Calculated properties

HSE06 hybrid DFT gives AlC4Cs2GaO12 [P-1] (ε_[100] = +1%, uniaxial) a computed electronic band gap of 6.13 eV. MGGAC predicts that L21 AlCrNi2 has a density of states N(E) averaged over approximately E_F ± 0.4 eV of 0.574 states/eV per atom, a spin polarization near E_F of 8.06 % and a maximum spin magnetic moment on a single atom of 3.280 μB. r²SCAN+SOC gives U2Nb [I4/mmm] (remark: doubtful: it includes the strain energy of another functional's geometry) a ΔH_f of 0.11 eV per atom. r2SCAN meta-GGA predicts that CaCu2Te2 [P-3m1] has an electron effective mass m* of 0.42 mₑ. HSE06 hybrid DFT gives Ir3PtAl4 [P2/m] a density of states N(E) averaged over approximately E_F ± 0.2 eV of 0.255 states/eV per atom. SevenNet-l3i5 (machine-learned potential) gives Lu [P63/mmc] (-0.75% uniaxial strain along [11-20]) an E_strain of 0.195 meV atom⁻¹ and a uniaxial tensile stress (negative in compression) of -0.285 GPa. DFT-LDA gives FeNi2V [P4/mmm] (+1% (001) biaxial strain) (remark: doubtful) a density of states N(E) averaged over approximately E_F ± 0.2 eV of 0.842 states/eV per atom, an average Fermi velocity of 1.857 10⁵ m/s, a spin polarization near E_F of -84.89 % and a maximum spin magnetic moment on a single atom of 1.344 μB. DFT (PBEsol) gives In4SbSe3 [I4/mmm] (+0.5% (001) biaxial strain) a density of states N(E) averaged over approximately E_F ± 0.2 eV of 0.362 states/eV per atom, an E_strain of 0.394 meV atom⁻¹ and a ⟨σ_∥⟩ (tension positive) of 0.591 GPa. TM predicts that Fe3Ir [Immm] (remark: doubtful: it includes the strain energy of another functional's geometry) has a ΔH_f of -0.03 eV per atom. GFN1-xTB (tight binding) predicts that ordered Sn0.5Ge0.5 [C2/m] (-3.6% biaxial strain parallel to (010), zero out-of-plane strain) has an E_strain of 60.66 meV atom⁻¹ and a ⟨σ_∥⟩ (tension positive) of -15.05 GPa. HSE06 hybrid DFT gives CuGaNiPt [P4/nmm] (at the lattice parameters of PtAuNiGa) a computed electronic band gap of 0.00 eV. vdW-DF2 gives Re3Se2Te4 [P-6m2] a net magnetic moment μ of 0.13 μ_B/atom. HSE06 hybrid DFT predicts that Cu2ZnGeS4 [Ama2] (-1% biaxial strain in the (001) plane) has a cell parameter a of 7.503 angstrom, a lattice parameter b of 7.487 angstrom, a c-axis lattice parameter of 10.64 angstrom, a density of 4.371 g/cm³, an average nearest-neighbour interatomic distance of 2.254 angstrom and a minimum first-shell distance around Ge of 2.189 angstrom. Experimentally, unstrained Cu2ZnGeS4 (orthorhombic, Pmn21) has a density of 4.34 g/cm³ (experimental density). PBEsol+DMFT gives Te3V [Cmcm] a maximum dynamically screened moment of a d shell in the paramagnetic state of 0.298 μB, a largest instantaneous d-electron local moment of 1.946 μB and a mass enhancement m*/m of 1.215. DFT (PBEsol) predicts that B4PuRu [Cmmm] (remark: not the ground state) has a volume of 9.9 Å3/atom. HSE06 hybrid DFT gives Ga2SeTe3Zn [P1] (P1-ordered, unlike-pair fraction 42%) a ΔE relative to the P1 ordered structure (50% unlike pairs) of 3.760 meV atom⁻¹. DFT-LDA predicts that Cu3Pt [P4/nmm] has a computed electronic band gap of 0.00 eV. In experiments on Cu3Pt (disordered fcc (A1), Fm-3m), the band gap is 0 eV (metallic, no gap). evGW@r²SCAN predicts that NbO5V [P4/nmm] (ε_[001] = +2%, uniaxial) has a computed electronic band gap of 4.12 eV. HSE06 hybrid DFT gives Ti2SnHfS8 [P3m1] a computed electronic band gap of 1.08 eV. DFT (PBEsol) predicts that IrPd4RuSi3 [Amm2] has a volume of 13.9 Å3/atom. HSE06 hybrid DFT predicts that O12Sc6W [R-3] (ε_[1-100] = +1%, uniaxial) has a computed smallest valence-to-conduction band gap at the same k-point of 4.856 eV, an E_strain of 0.591 meV atom⁻¹ and a uniaxial tensile stress (negative in compression) of 1.828 GPa. DFT (PBEsol) gives Ca2O5Ti2 [Pmmm] (remark: doubtful: it relaxed to a cell whose proportions differ from the given one's by over 8%) a ΔH_f of -3.00 eV per atom. PET-OMat-S+D3(BJ) (machine-learned potential) predicts that C2H8N4O3 [P21/c] (remark: without LO-TO splitting) has a top zone-centre optical mode of 3439 cm⁻¹. DFT-LDA predicts that AsGeHRb2 [P21/m] has a volume of 26.6 Å3/atom.